First-principles data

Ag₂Al₂Se₃Te (C2, monoclinic), Co_Al, dopant: Co, 12.5%
functional: GGA-PBEsol
remark: doubtful: the moment doesn't fit the electron count, so bands are partly filled on this k-mesh
calculated maximum gap around the Fermi energy: 0.202 eV
calculated energy separation between the highest filled and lowest empty states: 0.000 eV

Pu (Fddd, orthorhombic), (010) surface, 6.9 Å thick film
functional: optB86b-vdW
density of states within about 0.2 eV of the Fermi energy: 3.100 states/eV per atom

NiAu2Zn3 (P4/mmm)
functional: r2SCAN meta-GGA
E_f: -0.21 eV atom⁻¹

L12 TaIr₃ (Pm-3m, cubic), Cu_Ir, substitution level 1/24
functional: GGA-PBEsol
cell length a: 3.879 angstrom
average distance from the dopant site to its 12 nearest neighbors: 2.741 angstrom
per-atom volume change ΔV/V0: -0.343 %

cubic perovskite BaMoO₃ (Pm-3m, cubic), Se_Mo, dopant: Se, 12.5%
functional: r2SCAN+SOC
density of states within about 0.4 eV of the Fermi energy: 0.366 states/eV per atom

scandium aluminum silicide (Sc₂AlSi₂) (P4/mbm, tetragonal)
functional: HSE06 hybrid DFT
calculated electronic band gap: 0.00 eV

ScZrBi intermetallic, film with its surfaces parallel to the (001) planes, around 8 Å in thickness, indices relative to the ordered structure's axes, outermost Sc exchanged for Li
functional: HSE06 hybrid DFT
electron work function: 3.92 eV

N2S3Cl2 (P21), sheet, 1 layer
functional: HSE06+D3
calculated electronic band gap: 2.57 eV